Simulation summary

When AuInTe2 (I-42d) is calculated with PBEsol, the shear modulus (Hill average) is 15.88 GPa, the Young's modulus (Hill average) is 43.11 GPa, the elastic constant C11 is 63.02 GPa, the elastic constant C12 is 44.01 GPa, the elastic constant C13 is 44.18 GPa and the elastic constant C33 is 62.48 GPa.
When Co3Pt3Ni2 (Fmmm) is calculated with EAM (force field), the shear modulus (Hill average) is 57.21 GPa, the Young's modulus (Hill average) is 157.2 GPa, the highest zone-centre vibration of the computed cell is 263.4 cm⁻¹, the Poisson's ratio (Hill average) is 0.374, the longitudinal speed of sound in a polycrystal is 4.361 km/s and the transverse speed of sound in a polycrystal is 1.957 km/s.
We ran AM05 on LaCuO2 (P63/mmc) and found that its shear modulus (Hill average) is 27.68 GPa, its Young's modulus (Hill average) is 76.47 GPa, its elastic constant C11 is 164.1 GPa, its elastic constant C12 is 69.87 GPa and its elastic constant C13 is 75.10 GPa.
We ran MACE-MPA-0 (machine-learned potential) on Rh2Cu3 (R-3m) and found that its shear modulus (Hill average) is 61.88 GPa, its Young's modulus (Hill average) is 160.5 GPa, its elastic constant C11 is 211.6 GPa, its elastic constant C12 is 83.54 GPa, its elastic constant C13 is 86.36 GPa and its elastic constant C33 is 256.4 GPa.
When TiAuZnSn (Pmmm) is calculated with PET-OMAD-S (machine-learned potential), the shear modulus (Hill average) is 44.91 GPa, the Young's modulus (Hill average) is 119.1 GPa, the Poisson's ratio (Hill average) is 0.326, the longitudinal speed of sound in a polycrystal is 4.076 km/s, the transverse speed of sound in a polycrystal is 2.071 km/s and the elastic Debye temperature is 268.7 K.
When Ba3In4O9 (R3) is calculated with PBEsol, the shear modulus (Hill average) is 45.29 GPa, the Young's modulus (Hill average) is 120.2 GPa, the elastic constant C11 is 196.6 GPa, the elastic constant C12 is 92.70 GPa and the elastic constant C13 is 61.52 GPa.
We ran SevenNet-l3i5 (machine-learned potential) on La3Zn2Sn (P4/mmm) and found that its shear modulus (Hill average) is 13.97 GPa, its Young's modulus (Hill average) is 38.02 GPa, its elastic constant C11 is 54.16 GPa, its elastic constant C12 is 41.74 GPa, its elastic constant C13 is 40.30 GPa and its elastic constant C33 is 55.42 GPa.
When AgLa2Y (P4mm) is calculated with MACE-MPA-0 (machine-learned potential), the shear modulus (Hill average) is 17.73 GPa, the Young's modulus (Hill average) is 45.40 GPa, the elastic constant C11 is 62.52 GPa, the elastic constant C12 is 25.16 GPa, the elastic constant C13 is 26.84 GPa and the elastic constant C33 is 37.51 GPa.